[rev-vdW-DF2] solid Ti(iPr-amd)(C5Me5)(Et), molecular crystal, space group P21/c, Z = 8 in the primitive cell: Ti-N bond length (avg.) = 2.070 Å, Ti-C bond length (avg.) = 2.344 Å, intermolecular d_min(C···H) = 2.65 Å, intermolecular d_min(C···C) = 3.27 Å, intermolecular d_min(H···H) = 2.19 Å